ordered Ta1.5Nb0.5Mo (P4/mmm, No. 123) by MACE-MPA-0 (machine-learned potential) => shear modulus (Hill average) 57.56 GPa, Young's modulus (Hill average) 159.6 GPa, elastic constant C11 387.9 GPa, elastic constant C12 163.6 GPa, elastic constant C13 155.9 GPa, elastic constant C33 375.4 GPa
In4BNP4 (Cm, No. 8) by PET-OMAD-S (machine-learned potential) => shear modulus (Hill average) 37.93 GPa, Young's modulus (Hill average) 98.48 GPa, highest zone-centre vibration of the computed cell 909.3 cm⁻¹, Poisson's ratio (Hill average) 0.298, longitudinal speed of sound in a polycrystal 5.102 km/s, transverse speed of sound in a polycrystal 2.736 km/s